Simulation summary

- TlHg3O2F3 (space group C2/c): r2SCAN+rVV10 heat of formation -1.16 eV per atom